{"formula": "Rb2Y2USe6", "sg": "C2/m", "xc": "r²SCAN+rVV10", "nearest neighbours (U–Se) [Å]": 2.84, "nearest neighbours (Y–Se) [Å]": 2.87, "nearest neighbours (Rb–Se) [Å]": 3.43}
{"formula": "Pd4Sb", "sg": "P-1", "xc": "r2SCAN", "nearest neighbours (Pd–Sb) [Å]": 2.61}
{"formula": "ScPd₂Al₃", "sg": "P6/mmm", "xc": "r2SCAN", "nearest neighbours (Pd–Al) [Å]": 2.58, "nearest neighbours (Sc–Pd) [Å]": 3.03}
{"formula": "C₂H₅ClCuO₄", "sg": "P2₁/c", "xc": "r²SCAN+rVV10", "nearest neighbours (H–O) [Å]": 0.98, "nearest neighbours (H–C) [Å]": 1.09, "nearest neighbours (C–O) [Å]": 1.25, "nearest neighbours (Cu–O) [Å]": 1.93, "nearest neighbours (H–Cl) [Å]": 2.06}
{"formula": "NaSbTeO₆", "sg": "P3̄1c", "xc": "r2SCAN", "nearest neighbours (Te–O) [Å]": 1.94, "nearest neighbours (Sb–O) [Å]": 2.00, "nearest neighbours (Na–O) [Å]": 2.45}
{"formula": "V2Pd9In", "sg": "P4/mmm", "xc": "r2SCAN", "nearest neighbours (V–Pd) [Å]": 2.68, "nearest neighbours (Pd–Pd) [Å]": 2.73, "nearest neighbours (Pd–In) [Å]": 2.76}
{"formula": "ordered Mg₀.₅Zn₀.₅Br₂", "sg": "C2/m", "xc": "r²SCAN+rVV10", "nearest neighbours (Zn–Br) [Å]": 2.62, "nearest neighbours (Mg–Br) [Å]": 2.66}
{"formula": "MnFeRuSi", "sg": "F-43m", "xc": "r2SCAN", "nearest neighbours (Fe–Si) [Å]": 2.50, "nearest neighbours (Mn–Fe) [Å]": 2.50, "nearest neighbours (Mn–Ru) [Å]": 2.50}
{"formula": "MgPd₂Al₂", "sg": "P4/mbm", "xc": "r2SCAN", "nearest neighbours (Pd–Al) [Å]": 2.58, "nearest neighbours (Mg–Pd) [Å]": 2.76}
{"formula": "Ag₃Zn₂", "sg": "Immm", "xc": "r2SCAN", "nearest neighbours (Ag–Zn) [Å]": 2.72}
{"formula": "Pr₂Cu₂O₅", "sg": "Pbam", "xc": "r2SCAN", "nearest neighbours (Cu–O) [Å]": 1.91, "nearest neighbours (Pr–O) [Å]": 2.49}
{"formula": "CaY₂Co", "sg": "C2/m", "xc": "r2SCAN", "nearest neighbours (Y–Co) [Å]": 2.81, "nearest neighbours (Ca–Ca) [Å]": 3.61}
{"formula": "Sr2CuAu3Ge4", "sg": "P-4m2", "xc": "r2SCAN", "nearest neighbours (Au–Ge) [Å]": 2.56, "nearest neighbours (Cu–Ge) [Å]": 2.58, "nearest neighbours (Sr–Ge) [Å]": 3.36}
{"formula": "GdPaRh2", "sg": "P21/m", "xc": "r2SCAN", "nearest neighbours (Pa–Rh) [Å]": 2.65, "nearest neighbours (Gd–Rh) [Å]": 2.94}
{"formula": "B2 PdZn", "sg": "Pm-3m", "xc": "r2SCAN", "nearest neighbours (Pd–Zn) [Å]": 2.62}
{"formula": "CaYMg₁₄", "sg": "P6̄m2", "xc": "r2SCAN", "nearest neighbours (Mg–Mg) [Å]": 3.17, "nearest neighbours (Y–Mg) [Å]": 3.23, "nearest neighbours (Ca–Mg) [Å]": 3.27}